First-principles data

With HSE06, we obtain for lanthanum tantalate (P21/c, monoclinic) a calculated energy band gap of 5.54 eV.

With HSE06, we obtain for NiPtS2Br2 (R-3m, rhombohedral) a calculated energy band gap of 2.29 eV.